First-principles data

gas-phase silylation reaction WO2Cl2 + SiH2Cl2 → WO2(SiHCl2)Cl + HCl by PW6B95-D3(BJ)//ωB97X-D3(BJ) (remark: not checked against measurements) => activation enthalpy at 298 K (from separated reactants, singlet path) 168.0 kJ/mol
oxidative addition reaction Mo(C6H6)(CO)2 + CH4 → MoH(C6H6)(CH3)(CO)2 in the gas phase by PW6B95-D3(BJ)//ωB97X-D3(BJ) (remark: the same calculation in ωB97M-V missed its lab check on activation energies; part of the path wasn't followed, so the barrier may be higher) => activation enthalpy at 298 K (from separated reactants, singlet path) 41.6 kJ/mol